Formula & Case & Method & Remark & Oxygen-17 quadrupolar coupling C_Q [MHz] & Quadrupole asymmetry parameter η \\
\hline
amorphous InGaZnO4 & O atom (bonded to 1 In, 2 Ga and 1 Zn; 2.69 Å from the defect) at an O vacancy holding one H (charge -1; as H on metal; the missing O was bonded to 2 Ga and 1 Zn; nearest metals Ga at 1.9 Å, Zn at 2.1 Å, Ga at 2.7 Å, Ga at 3.1 Å and Zn at 3.4 Å) & DFT (r2SCAN) & such values missed their lab check; a learned potential made the glass; it may ionize in a larger cell; metals trap two of the electrons, and in HSE06 such forms are almost never as stable as charge +1 & 3.15 & 0.48 \\